DFT results

Q: What does optB86b-vdW on r2SCAN geometries give for Si diffusing by the vacancy mechanism in hafnium diboride [P6/mmm, #191] (Hf-site substitutional–vacancy pair, vacancy also on the Hf site) (remark: not checked against measurements; may not be converged with the cell's size)?
A: The vacancy–solute binding energy, positive for attraction is 0.99 eV.

Q: What does r2SCAN give for As_Si at the NiSi2(111)/3C-SiC(111) coincidence interface with Si termination on both sides (substituting at the most open Si lattice site, areal density one solute per 1.13 nm², 9:13 cell matching, rotation angle 13.9°, SiC in-plane strains of 2.9% and 2.9%) (remark: not checked against measurements; an idealized interface, with no sites tried inside the SiC)?
A: The impurity segregation energy with respect to a substitutional lattice site in bulk NiSi2 (negative if bound) is -0.67 eV.

Task: estimate the transition-state theory on RPBE//r2SCAN+rVV10 result for the reaction O-Fe(C5H5)* + NH3 → O-Fe(NH2)* + CpH (co-reactant's ligand exchange; following O-H* + FeCp2 → O-Fe(C5H5)* + CpH; the grafted Fe is bonded to one O and one OH of the surface) on α-cristobalite SiO2(101) surface with a single-silanol density of 4.9 nm⁻² (lateral cell area of 1.63 nm²) (remark: r2SCAN+rVV10 missed its lab check on barriers; a lower path may exist).
Answer: log10(rate/s⁻¹) per free site from the gas at 1 Torr, 200 °C -6.9, log10(rate/s⁻¹) per free site from the gas at 1 Torr, 300 °C -5.4, log10(rate/s⁻¹) per free site from the gas at 1 Torr, 400 °C -4.2, log₁₀ of the first-order rate constant for reaction from the adsorbed state, in s⁻¹, at 100 °C -3.9, log₁₀ of the first-order rate constant for reaction from the adsorbed state, in s⁻¹, at 200 °C -0.5 and log₁₀ of the first-order rate constant for reaction from the adsorbed state, in s⁻¹, at 300 °C 1.8

Q: What does RPBE//r2SCAN+rVV10 give for the ligand transfer O* + Htfac → O-H* + tfac* (tfac = trifluoroacetylacetonate), which hands tfac to a top Mg atom (originally bonded to 5 O) on pristine MgO(100) surface (A = 1.41 nm² per surface cell) (remark: not checked against measurements)?
A: The initial-state adsorption energy E_ads (negative values indicate binding) is 0.32 eV and the reaction energy with the separated reactants as the zero of energy is -0.06 eV.

Task: estimate the HISS result for interstitial O near the interface of orthorhombic Hf0.5Zr0.5O2(100) on amorphous SiO2 (0.5 Å into the amorphous SiO2 from interface 2, bonded to 1 O + 1 Zr at charge 0, bonded to 1 Hf + 1 Si + 1 Zr at charge -2) (remark: one site in one model; a metastable level in HSE06; the defect moves or rebonds away from this site; the same calculation in HSE06 missed its lab check).
Answer: trap level Et(0/-1) referenced to EV of orthorhombic Hf0.5Zr0.5O2 2.18 eV and trap level Et(-1/-2) referenced to EV of orthorhombic Hf0.5Zr0.5O2 2.26 eV

Q: What does HSE06 give for the Li_Be defect in wurtzite beryllium monoxide (total magnetic moment 1 μB for q = 0 and 0 μB for q = -1) (remark: such values missed their lab check)?
A: The effective harmonic phonon energy of the q = 0 potential energy curve in the 0/-1 configuration coordinate diagram is 75 meV, the ΔE_rel at q = -1, initial geometry q = 0 is 1.46 eV, the HR factor, q = -1, starting at the q = 0 geometry is 14, the effective harmonic phonon energy of the q = -1 potential energy curve in the 0/-1 configuration coordinate diagram is 99 meV and the spectral width of the emission at T = 0 K (e⁻ capture, initial q = 0) is 0.93 eV.

Q: What does r2SCAN with semicore states give for an O atom (bonded to 2 In and 1 Ga at 1.83 to 2.15 Å) in amorphous ternary oxide containing indium and gallium in a mole ratio of 1 to 2 (defect-free quenched configuration #5) (remark: such values missed their lab check; a learned potential made the glass)?
A: The NQCC C_Q for ¹⁷O is 4.67 MHz.

Q: What does HSE06 give for the Mg_Si–O_i complex in β-trisilicon tetranitride (charge -1, spin 1/2, about Cs symmetry, nucleus: Si with 4 N at 1.71 to 1.79 Å, 2.5 Å from the atom with the most spin, mean of 2 alike) (remark: the isotropic part lacks core polarization)?
A: The isotropic part of the ²⁹Si hyperfine tensor is -3.39 MHz and the axial component b of the ²⁹Si hyperfine tensor (A∥ = a + 2b) is -2.40 MHz.

Task: estimate the r2SCAN result for diffusion of the O interstitial or interstitialcy along the Σ7 (21-30) twin boundary in WC-type TaN (remark: not checked against measurements).
Answer: defect formation energy at the boundary minus that of the same defect in bulk TaN -4.00 eV

Task: estimate the r2SCAN result for an O vacancy near the HfO2-on-Ge(001) interface after H addition to the defect (0.4 Å inside the amorphous HfO2 layer from interface 1, the top (001) Ge face) (remark: one site in one model; the passivant doesn't stay bonded at the defect; includes a wider rearrangement of the stack; not checked against measurements).
Answer: reaction energy ΔE for passivation with a reservoir of H2 molecules (Fermi level in the middle of the germanium band gap, negative when exothermic) -0.89 eV

Q: What does HSE06 on r2SCAN+rVV10 geometries give for a substrate-free ZrO2 film 6 cation layers thick, cut parallel to the (001) plane of the tetragonal P42/nmc crystal (indexed in a 3.6 × 3.6 × 5.2 Å basis, double-sided HCl adsorption, 2 per side per 26 Å² cell) (remark: not checked against measurements; the bare film is only metastable)?
A: The ΔE per adsorbed HCl with respect to the clean film (negative when adsorption is favored) is -1.098 eV.

Q: What does HSE06 on r2SCAN geometries give for an O atom (bonded to 1 Ga and 2 Zn; 2.86 Å from the defect) at interstitial H (charge -1; as H on metal; nearest metals In at 1.8 Å, Zn at 2.1 Å, Ga at 2.7 Å, Zn at 3.1 Å and Ga at 3.5 Å) in amorphous oxide with a metal composition of In:Ga:Zn = 3:2:1 (remark: such values missed their lab check; a learned potential made the glass; usually not the lowest form at this charge)?
A: The NQCC C_Q for ¹⁷O is 4.86 MHz.